Crystal & Symmetry & Functional & Remark & Formation energy from the elements [eV atom⁻¹] & observed \\
\hline
gallium phosphide & - & DFT (PBE) & - & -0.43 & formation enthalpy = -24.4 kcal/mol, or -0.529 eV/atom (sphalerite, 298 K, dissociation pressure) \\
Mg$_{2}$HgIn$_{2}$Pb & Pm, no. 6 & MACE-MPA-0 (machine-learned potential) & - & -0.05 & - \\
BaMgF$_{2}$Br$_{2}$ & Cm, no. 8 & DFT (PBE) & - & -2.80 & - \\
Ba$_{2}$NbSnO$_{6}$ & I4/m, no. 87 & MACE-MPA-0 (machine-learned potential) & doubtful & -2.60 & - \\